Simulation summary

Task: estimate the r²SCAN result for cubic ZnSe (F-43m) (in tension along [111], other stresses relaxed).
Answer: shortest Zn–Se bond length at peak stress among bonds present in the unstrained crystal 2.46 Å and longest Zn-Se distance at maximum stress among pairs that are neighbours in the undeformed lattice 2.75 Å